DFT results

Calculations on an O atom (bonded to 1 In, 2 Ga and 1 Zn at 1.91 to 2.20 Å) in InGaZnO4 (amorphous, quench rate = 270 K/ps) (pristine structure from quench run 1) with LAK on r2SCAN geometries (remark: such values missed their lab check; a learned potential made the glass) yield a C_Q(¹⁷O) of 0.89 MHz.